DFT results

Zn6CuPtBa2 (space group Fm-3m) | DFT (r2SCAN) | formation energy -0.29 eV/atom